First-principles data

1. freestanding Hf₀.₅Zr₀.₅O₂ membrane with (1̄11) faces and 6 cation layers, derived from the monoclinic P21/c polymorph, Hf and Zr in alternate planes, bare, doped with 1 La for Hf and 1 interstitial H per 44 Å² cell, dopants in the outermost cation layer: r2SCAN+rVV10 (remark: not checked against measurements) average effective coordination number (ECN) of lanthanum atoms 5.9, mean distance from La to its bonded neighbours 2.387 Å, mean net atomic charge of La from Bader analysis 2.16 e, d_min(La–H) 3.38 Å, mean bond-vector change far from the dopant atoms 0.01 Å
2. freestanding HfO₂ membrane with (1̄11) faces and 6 cation layers, derived from the monoclinic P21/c polymorph, bare, doped with 1 La for Hf and 1 F for O per 44 Å² cell, dopants in the middle layers: r2SCAN+rVV10 (remark: not checked against measurements) average effective coordination number (ECN) of lanthanum atoms 6.8, mean distance from La to its bonded neighbours 2.344 Å, mean net atomic charge of La from Bader analysis 2.15 e, mean number of cations bound to F 3, mean distance from F to its bonded neighbours 2.230 Å, mean net atomic charge of F from Bader analysis -0.78 e